DFT results

Q: What does r2SCAN give for In substituting for Ge in Sr<sub>2</sub>Ir<sub>2</sub>GaGe (P4mm, No. 99) (1 of 4 replaced)?
A: The substitution energy is 0.8 eV.